When a C atom (bonded to H, N and C; one of 2 alike) of intact adsorbed pyridine on Si-terminated bare CoSi<sub>2</sub>(111) surface (outermost trilayer Si-Co-Si) (θ = 0.91 nm⁻²) is calculated with RPBE ΔSCF on r2SCAN+rVV10 geometries (remark: not checked against measurements), the core-level C 1s binding-energy shift (relative to C bonded to H, N and C in gaseous pyridine, after adding the adsorbate-free surface's work function) is -1.09 eV.
We ran RPBE ΔSCF on r2SCAN+rVV10 geometries on a C atom (in C6H15InN; bonded to 2 H, C and In) of reacted (3-dimethylaminopropyl)dimethylindium (split into C6H15InN (on Cu) and CH3 (on Cu)) on Cu(111) (clean surface) (θ = 1.14 nm⁻²) (remark: not checked against measurements; other products may be lower) and found that its core-level C 1s binding-energy shift (relative to C bonded to 2 H, C and In in gaseous InMe2(dmp), after adding the adsorbate-free surface's work function) is -0.51 eV.
When a C atom (bonded to 3 H and N; one of 2 alike) of intact adsorbed SiMe3(NMe2) on clean α-Al<sub>2</sub>O<sub>3</sub>(0001) (θ = 0.73 nm⁻²) is calculated with r2SCAN ΔSCF on r2SCAN+rVV10 geometries (remark: not checked against measurements), the C 1s core-level shift relative to C bonded to 3 H and one N in gas-phase SiMe3(NMe2) is -0.11 eV, the C 1s core-level shift in the initial-state approximation, referenced to C bonded to 3 H and N in gaseous Me3SiNMe2 is 0.87 eV and the final-state contribution to the C 1s core-level shift relative to C bonded to 3 H and N in gas-phase SiMe3(NMe2) is -0.98 eV.
We ran PBEsol ΔSCF on r2SCAN+rVV10 geometries on a C atom (bonded to 3 H and Ga; one of 3 alike) of intact adsorbed GaMe3 on OH-terminated amorphous InGaZnO<sub>4</sub> (6.9 OH nm⁻²) (θ = 0.86 nm⁻²) (remark: not checked against measurements; one small patch, and a learned potential made the glass; the surface is metastable, as it has a lower form; at best metastable, as a reacted form is lower) and found that its C 1s binding energy shift with respect to C bound to 3 H and one Ga in gaseous trimethylgallium is -1.42 eV.
We ran PBEsol ΔSCF on r2SCAN+rVV10 geometries on a C atom (bonded to N and 3 C; one of 2 alike) of intact adsorbed SiH2(NHtBu)2 on hydroxylated (-111) surface of monoclinic HfO<sub>2</sub> with 2.3 terminal and 2.3 bridging OH groups per nm² (θ = 0.76 nm⁻²) (remark: not checked against measurements) and found that its core-level C 1s binding-energy shift (relative to C bonded to N and 3 C in gaseous SiH2(NHtBu)2) is -0.72 eV.
When a C atom (in C8H10O2Ru; bonded to 3 H and C; one of 2 alike) of reacted tricarbonyl(2,3-dimethylbutadiene)ruthenium (split into C8H10O2Ru (on Al and Ru) and CO (on Ru)) on clean RuAl(110) slab (θ = 1.00 nm⁻²) is calculated with r2SCAN ΔSCF on r2SCAN+rVV10 geometries (remark: not checked against measurements; other products may be lower; a charge-transfer final state, so the main line may lie higher), the core-level C 1s binding-energy shift (relative to C bonded to 3 H and C in gaseous Ru(dmbd)(CO)3, after adding the adsorbate-free surface's work function) is -1.52 eV and the final-state (screening) part of the C 1s shift (relative to C bonded to 3 H and C in gaseous Ru(dmbd)(CO)3, after adding the adsorbate-free surface's work function) is -1.49 eV.
We ran r2SCAN ΔSCF on r2SCAN+rVV10 geometries on a C atom (in C3H5O; bonded to 3 H and C) of reacted EtCOOH (split into C3H5O (on Ir and O) and OH (on Ir)) on (111) surface of iridium with 25% of its fcc hollows occupied by oxygen in a 2×2 superstructure (θ = 0.98 nm⁻²) (remark: not checked against measurements; other products may be lower; the hole is probably overscreened in this small cell) and found that its binding-energy shift of the C 1s photoelectron peak, vacuum-referenced by adding the adsorbate-free surface's work function, relative to C attached to 3 H and one C in gas-phase propanoic acid is -0.84 eV and its final-state (screening) part of the C 1s shift (relative to C bonded to 3 H and C in gaseous EtCOOH, after adding the adsorbate-free surface's work function) is -1.40 eV.
When a C atom (bonded to 4 Si at 1.90 to 1.96 Å; 1.9 Å from the defect's centre; 1.2 Å into the 4H-SiC from the interface at the Si face (0001) of 4H-SiC) at a Si dangling bond (backed by three C) (charge 0; spin moment 1 μB; 0.7 Å into the 4H-SiC from the interface at the Si face (0001) of 4H-SiC) in a stack of SiO2 on the polar faces of 4H-SiC (model 3) is calculated with r2SCAN ΔSCF on HSE06 geometries (remark: atoms' shifts narrowly missed their lab check; one small model of the interface; the mean of any spin-split line), the ΔE<sub>B</sub>(C 1s) relative to the mean E<sub>B</sub> inside the 4H-SiC without the defect is 0.44 eV.
When a C atom (in C4H12NSi; bonded to 3 H and Si; one of 2 alike) of the adsorbed product of the step O-H* + SiMe2(NMe2)2 → O-SiMe2(NMe2)* + HNMe2 on OH-terminated amorphous SiO<sub>2</sub> (4.1 OH nm⁻²) (θ = 0.69 nm⁻²) is calculated with PBEsol ΔSCF on r2SCAN+rVV10 geometries (remark: not checked against measurements; one small patch, and a learned potential made the glass; the surface is metastable, as it has a lower form; the product may have lower forms), the carbon 1s core-level shift (CLS) vs. the C atom with 3 H and one Si as nearest neighbours in the free SiMe2(NMe2)2 molecule is 0.36 eV.
When a C atom (bonded to 3 C and Ru; one of 2 alike) of intact adsorbed tricarbonyl(2,3-dimethylbutadiene)ruthenium on Ru(0001) surface with a 1/4 ML p(2×2) oxygen adlayer in hcp hollow sites (θ = 0.99 nm⁻²) is calculated with r2SCAN ΔSCF on r2SCAN+rVV10 geometries (remark: not checked against measurements; at best metastable, as a reacted form is lower), the core-level C 1s binding-energy shift (relative to C bonded to 3 C and Ru in gaseous Ru(dmbd)(CO)3, after adding the adsorbate-free surface's work function) is -0.99 eV, the initial-state part of the C 1s shift (relative to C bonded to 3 C and Ru in gaseous Ru(dmbd)(CO)3, after adding the adsorbate-free surface's work function) is 0.90 eV and the final-state (screening) part of the C 1s shift (relative to C bonded to 3 C and Ru in gaseous Ru(dmbd)(CO)3, after adding the adsorbate-free surface's work function) is -1.89 eV.
When a C atom (bonded to 2 H, O and C; C-O 1.50 Å, C-C 1.50 Å) of intact adsorbed Si(OEt)4 on bare Si(100) slab with p(2×2) dimer buckling (θ = 0.85 nm⁻²) is calculated with PBEsol ΔSCF on r2SCAN+rVV10 geometries (remark: not checked against measurements; at best metastable, as a reacted form is lower; less sure, as electrons probably drifted into a level that the hole pulls down), the core-level C 1s binding-energy shift (relative to C bonded to 2 H, O and C in gaseous Si(OEt)4) is -0.15 eV.
When a C atom (in a molecule with no bond to the surface; bonded to 3 H and C; one of 2 alike) of intact adsorbed Ru(EtCp)2 on clean NiAl(110) slab (θ = 1.08 nm⁻²) is calculated with RPBE ΔSCF on r2SCAN+rVV10 geometries (remark: not checked against measurements; the hole is probably overscreened in this small cell), the core-level C 1s binding-energy shift (relative to C bonded to 3 H and C in gaseous Ru(EtCp)2, after adding the adsorbate-free surface's work function) is -0.96 eV.